formula	symmetry	system	theory	remark	result
polar orthorhombic (Pca21) Hf0.5Zr0.5O2 with Ba on 3.12% of the cation sites and compensating vacancies on 1.56% of the O sites	-	(001) film at +3% biaxial strain, one quasi-random Zr16Hf15BaO63 cell, single domain, axis 1 the long one and 3 along the polarization as counted from fluorite	r2SCAN+rVV10	-	frozen-ion piezoelectric constant e33 0.52 C/m2; ionic contribution to the piezoelectric coefficient e33 -3.43 C/m2; elastic stiffness coefficient C33, clamped-ion contribution 397 GPa
SiMe4 adsorbed on hydroxylated monoclinic HfO2(-111), with 2.3 terminal OH, 2.3 bridging OH and 2.3 H2O per nm²	-	coverage 0.76 per nm², intact	HSE06-D3//r2SCAN+rVV10	not checked against measurements	energy of adsorption, negative when adsorption is favorable -0.63 eV
reaction Ru(C6H6)(chd)* → Ru(chd)* + C6H6* on Ru(0001) precovered with 5.0 O per nm²	-	1.59 nm² cell, chd: 1,3-cyclohexadiene	rev-vdW-DF2	this method missed its lab check on clean surfaces' barriers; any barrier to entering the layer is left out; DFT didn't follow the whole path; the saddle is mainly another motion than the bond's breaking	transition-state level on the energy profile, with the gas-phase reactant as zero -0.37 eV
amorphous SiO2 with 4.1×10¹⁴ OH/cm²	-	bis(cyclopentadienyl)dimethylhafnium adsorbed on a full inhibitor layer of acetic acid (bound by AcOH + OH* → C2H3O2* + H2O; 3.4 per nm²), less one molecule per cell,, 1.45 nm² cell, gas at 10 Pa	transition-state theory on r2SCAN+rVV10	not checked against measurements; one patch of a glass that a learned potential made; the slab has a lower form; with estimated vibrations	log10(equilibrium coverage) of the molecularly adsorbed species at 250 °C, as a fraction of sites and with reactions neglected -7.3
pseudomorphic Os film on the bare ZrN(100) surface	-	-	DFT-PBEsol	the same calculation in r2SCAN+rVV10 missed its lab check on wetting	formation energy per atom of monolayer 1 relative to the unstrained bulk metal (negative = wetting) 2.71 eV; film growth energy per atom for monolayer 2, referenced to the relaxed bulk metal 0.11 eV; film growth energy per atom for monolayer 3, referenced to the relaxed bulk metal 0.69 eV; excess surface energy of the monolayer-covered substrate over the bare substrate, bulk-metal reference 4.14 J m-2; first-layer binding energy per atom with respect to isolated gas-phase atoms (positive if bound) 6.75 eV
the gas-phase reaction SiCl2(OH)2 → SiCl2(OH) + OH	-	-	CCSD(T)//PBE0-D3(BJ)	not checked against measurements	enthalpy of bond dissociation at 298 K 554.3 kJ mol⁻¹
boron at a Σ13 (510)[001] symmetrical tilt grain boundary in body-centered cubic molybdenum	-	interstitial, 3.95 solute atoms per nm²	DFT-r2SCAN	-	minimum B-Mo distance 2.32 Å; Bader partial charge on the B solute -1.09 e; GB expansion along the plane normal, referenced to the clean GB 0.12 Å
adsorbed Ta(CH3)3Cl2 + adsorbed Si → adsorbed Ta(CH3)3Cl + adsorbed SiCl on Si-terminated TaSi2(10-12)	-	-	RPBE//rev-vdW-DF2	this method puts whole depositions too far uphill	reaction energy for separately adsorbed reactants and products -0.60 eV
bare Co(0001)	-	reaction BuPO3H2 → C4H10O3P* + H* (by C-H scission; BuPO3H2 = butylphosphonic acid), 1.47 nm² cell	rev-vdW-DF2//r2SCAN+rVV10	not checked against measurements	reaction energy from the separated reactants to the adsorbed products -0.88 eV
substitutional Sn on the B site (Sn_B) in freestanding monolayer h-BN	-	-	r2SCAN+rVV10	depends on the cell's size; not checked against measurements	formation energy when neutral (from α-Sn and α-B) 5.91 eV
alpha-alumina	-	Pd incorporated on the Al sublattice (Pd_{Al}), net spin 0 μB at charge +1 and 1 μB at charge 0	HSE06 + one-dimensional multiphonon theory	such values missed their lab check badly, and real capture can be far faster	hole trapping cross-section at 300 K, direct multiphonon mechanism, trap charge 0 before capture 1.6e-21 cm²; hole trapping cross-section at 150 K, direct multiphonon mechanism, trap charge 0 before capture 1.2e-21 cm²; hole trapping cross-section at 450 K, direct multiphonon mechanism, trap charge 0 before capture 3.6e-21 cm²; direct multiphonon hole capture coefficient at 300 K for the defect in charge state 0 1.3e-14 cm³/s; Ea of the hole-capture cross-section σp(T) around 300 K (initial charge state q = 0) 0.03 eV
H-covered Si(110) surface, apart from the reacting sites	-	reaction GeCl4(g) → GeCl3* + Cl* (dissociative adsorption) at two top atoms that surface each other across a trough (bare Si and bare Si), 1.25 nm² cell	transition-state theory on RPBE//r2SCAN+rVV10	r2SCAN+rVV10 missed its lab check on barriers	log10 r (r in s⁻¹ per free site), from the gas phase at 1 Torr and 400 °C -0.2; log10 r (r in s⁻¹ per free site), from the gas phase at 1 Torr and 600 °C 0.4; log10 r (r in s⁻¹ per free site), from the gas phase at 1 Torr and 800 °C 0.9; log10 r (r in s⁻¹ per free site), from the gas phase at 1 Torr and 1000 °C 1.2
m-zirconia	-	Co incorporated on the Zr sublattice (Co_{Zr})	r2SCAN with HSE06 band edges	less sure for a partly filled d or f shell; a charge may not be stable; the host's gap may be too narrow; this method missed its lab check	(2+/+) level relative to the valence band maximum 0.88 eV; (2+/+) level's depth below the conduction band minimum 4.32 eV; (+/0) level relative to the valence band maximum 0.95 eV; (+/0) level's depth below the conduction band minimum 4.26 eV; (2-/3-) level relative to the valence band maximum 5.13 eV; (2-/3-) level's depth below the conduction band minimum 0.08 eV
amorphous Ga-Zn oxide (Ga:Zn = 5:1)	-	O atom (bonded to 2 Ga; 3.90 Å from the defect) at an O vacancy holding two H (charge 0; as two H on metals; the missing O was bonded to 2 Ga and 2 Zn; nearest metals Zn at 1.8 Å, Ga at 2.0 Å, Ga at 2.1 Å, Zn at 2.3 Å and Ga at 3.3 Å)	HSE06 on r2SCAN geometries	such values missed their lab check; a learned potential made the glass	¹⁷O C_Q 5.96 MHz
NiSi	Pnma	interstitial F, under 1 bar each of HF and H2, if no compound forms	r2SCAN+rVV10 on rescaled r2SCAN geometries	not checked against measurements	log10 of the equilibrium concentration of dissolved F in atoms per host atom at 100 °C -49.1; log10 of the equilibrium concentration of dissolved F in atoms per host atom at 400 °C -29.2; log10 of the equilibrium concentration of dissolved F in atoms per host atom at 800 °C -19.8
H2 adsorbed on Ru/Si-terminated CsCl-type RuSi(110)	-	-	r2SCAN+rVV10//rev-vdW-DF2	the same calculation in rev-vdW-DF2 missed its lab check	Ead (negative = bound) -0.48 eV
BeO (beryllium oxide)	P63mc	(10-10) inversion domain boundary with the IDB* structure, under 2% compressive biaxial strain in the plane	DFT-r2SCAN	-	excess volume per unit fault area, ΔV/A 0.028 Å
amorphous InGaZnO_x (In/Ga/Zn molar ratio 5/1/6)	-	In atom (neighbours O at 2.05, 2.13, 2.18, 2.20 and 2.27 Å; H at 2.09 Å; nearest metal Zn at 3.02 Å; 2.09 Å from the defect) at interstitial H (charge 0; as H on metal; nearest metals Zn at 1.8 Å, Zn at 1.9 Å, In at 2.1 Å, Zn at 2.1 Å and In at 3.2 Å)	HSE06 on r2SCAN geometries	a learned potential made the glass; the structure isn't a minimum in HSE06; this form is never the stable one in HSE06	s-channel spin population in the atom's projector augmented-wave sphere -0.005 electrons; atomic p spin population (PAW sphere) -0.002 electrons; d-orbital spin population in the atom's PAW sphere 0.011 electrons
PtSi (platinum silicide)	Pnma	off-center substitutional Cl at the Pt site	DFT-PBEsol	the crystal distorts easily, so it may depend on the cell; may depend on the cell's size; another form has nearly the same energy	relaxation volume V_rel calculated with a supercell of 192 lattice sites 11.9 Å3; d_min(defect–Si) 2.17 Å; displacement of the Cl defect atom from its site center 0.85 Å; Bader charge of the Cl defect atom -0.90 e
gas-phase ion-pair formation e⁻ + Se(OH)(OMe) → Se(OH)⁻ + OCH3⁺ (rearranged) + e⁻	-	-	PBE0-D3(BJ)//ωB97X-D3(BJ)	not checked against measurements	thermodynamic energy threshold E_thr at 0 K 7.98 eV
otherwise clean Si(001)-2×1 with one C atom in the nearest like top site not bonded to the site	-	reaction H* + H* → H2(g) (recombinative desorption) at neighbouring atoms of two dimers in one row (Si-H and Si-H), 2.36 nm² cell	transition-state theory on rev-vdW-DF2//r2SCAN+rVV10	r2SCAN+rVV10 missed its lab check on barriers; a bare dimer is flat rather than buckled in some state; a state with two lone dangling bonds may have a lower, spin-polarized form	log10(k/s⁻¹) at 400 °C -0.9; log10(k/s⁻¹) at 600 °C 2.5; log10(k/s⁻¹) at 800 °C 4.6; log10(k/s⁻¹) at 1000 °C 6.1
InGaZnO4 (R3m) with W on 25% of the Zn sites (3.1×10²¹ cm⁻³)	-	crystal with Ga and Zn in separate layers, periodic array of neutral dopants, at the undoped r2SCAN lattice, site symmetry m, no spin-orbit coupling	HSE06 on r2SCAN geometries	this method missed its lab check; another form is close in energy, and other methods may prefer it	BM shift (undoped host, RBA, same electron density n) 2.012 eV; Drude effective mass of the dopant-free host with as many conduction electrons, modelled with rigid bands 0.637 m0; bare plasma energy for the same number of electrons in the rigid bands of the undoped host 2.58 eV
bare Ru(0001) versus methylated amorphous SiO2 (SiOCH model) with 2.8 Si-CH3 per nm² and 1.4 OH per nm²	-	initial uptake of (benzene)(1,3-cyclohexadiene)ruthenium with no inhibitor, precursor at 10 Pa	transition-state theory on rev-vdW-DF2//r2SCAN+rVV10 (no better than guessing on published processes)	this method missed its lab check on sticking probabilities; first steps on ideal surfaces, not a film's selectivity; one patch of a glass that a learned potential made; the limits are for a further step that takes 1 s or no time; the slab may have a lower form; this approach missed its lab check on selectivity; uptake on Ru(0001) may be too high; uptake on SiOCH may be too low	minimum log10 ratio of the uptake rate on Ru(0001) to that on SiOCH at 150 °C 11.1; minimum log10 ratio of the uptake rate on Ru(0001) to that on SiOCH at 250 °C 10.2; minimum log10 ratio of the uptake rate on Ru(0001) to that on SiOCH at 350 °C 9.6; upper estimate of log10 of the uptake rate on Ru(0001) relative to SiOCH at 150 °C 14.4; upper estimate of log10 of the uptake rate on Ru(0001) relative to SiOCH at 250 °C 15.4; upper estimate of log10 of the uptake rate on Ru(0001) relative to SiOCH at 350 °C 16.1
CoSi (cobalt monosilicide)	P213	H interstitial (H_{i})	DFT-r2SCAN	-	relaxation volume V_rel calculated with a supercell of 216 lattice sites 2.6 Å3; d_min(defect–Co) 1.65 Å; Bader charge of the H defect atom -0.28 e
S in the symmetric tilt Σ3(112)/[1-10] GB of fcc Ir	-	one solute atom per 0.72 nm²	RPBE	only its sign in r2SCAN was checked against measurements	effect of solute on work of separation, per solute atom, Rice-Wang (positive = cohesion-enhancing, negative = embrittling), ground-state solute site on either fracture surface -3.71 eV
CsCl-type RuAl(110) / C54 TiSi2(001) junction	-	listed from the bottom up, matched at 8:5 surface cells, strained by up to 1.1%, each crystal's close-packed rows turned from the last one's by 24°, with a the shortest axis and c the longest	DFT-r2SCAN	an idealized interface	interlayer spacing (between the lower RuAl and the upper TiSi2) 2.23 Å; minimum distance between Al in the bottom RuAl layer and Si in the top TiSi2 layer 2.65 Å; minimum distance between Al in the bottom RuAl layer and Ti in the top TiSi2 layer 2.58 Å; minimum distance between Ru in the bottom RuAl layer and Si in the top TiSi2 layer 2.32 Å; minimum distance between Ru in the bottom RuAl layer and Ti in the top TiSi2 layer 2.90 Å
*N2H4 → *NH2NH + *H on NH*-precovered Rh(111), 7.9 NH* nm⁻²	-	1.01 nm² cell	optB88-vdW//rev-vdW-DF2	not checked against measurements; the layer rearranges into a higher form than its reference, and a lower one may exist	reaction energy for separately adsorbed reactants and products 0.84 eV
amorphous Si3N4, surface groups: 4.3 NH2/nm² + 4.3 NH/nm²	-	reaction [C2H4S2]H* + MoO2Cl2 → [C2H4S2]MoO2Cl* + HCl at a full inhibitor layer of 1,2-ethanedithiol (bound by ethanedithiol + NH2* → C2H5S2* + NH3; 3.4 per nm²), 1.16 nm² cell, gas at 10 Pa	transition-state theory on rev-vdW-DF2//r2SCAN+rVV10	not checked against measurements; its edge-sharing tetrahedra may be unusually reactive; one patch of a glass that a learned potential made; the reference layer relaxed to a lower form; the slab has a lower form; with estimated vibrations	Arrhenius activation energy of the surface reaction starting from the adsorbed state at 400 °C 0.84 eV; log10 of the rate constant from the adsorbed state in s⁻¹ at 400 °C 7.0; log10 of the back-reaction rate constant in s⁻¹ at 400 °C 8.4; log10 of the probability of reaction per gas-surface collision at 400 °C -7.3
bare W(110)	-	reaction HfCp(NMe2)3 → Hf(C5H5)(NMe2)2* + NMe2* (HfCp(NMe2)3 = (cyclopentadienyl)tris(dimethylamido)hafnium) at a full inhibitor layer of acetic acid (bound by AcOH → C2H3O2* + ½ H2; 7.4 per nm²), 1.48 nm² cell	rev-vdW-DF2//r2SCAN+rVV10	not checked against measurements; from a constrained structure, not a true saddle; the inhibitors move aside, over an unknown barrier	transition-state energy referenced to the reactants at infinite separation 7.49 eV; surface reaction barrier starting from the adsorbed state 8.00 eV; ETS(inhibited) − ETS(uninhibited), each at its best site 9.87 eV
polar orthorhombic HfO2 containing Si on 6.25% of cation sites and uncompensated V_O on 3.12% of O sites	-	stress-free, one quasi-random Hf30Si2O62 cell, single domain, axis 1 the long one and 3 along the polarization as counted from fluorite	DFT (LDA)	not checked against measurements	piezoelectric stress constant e33 -1.70 C/m2; piezoelectric stress constant e31 -0.93 C/m2; piezoelectric stress constant e32 -1.00 C/m2; piezoelectric stress constant e15 -0.08 C/m2; piezoelectric stress constant e24 0.86 C/m2
the gas-phase dissociation AlH2(OtBu)⁺ → AlH2 + OtBu⁺ (rearranged)	-	-	ωB97M-V//ωB97X-D3(BJ)	not checked against measurements	dissociation energy at 0 K 1.61 eV
the gas-phase dissociation W(PH3) → W + PH3	-	-	ωB97M-V//ωB97X-D3(BJ)	not checked against measurements; includes a large, rough spin-orbit shift; a ground state's spin is unsure; the neutral has a lower form	bond dissociation energy at 0 K 0.97 eV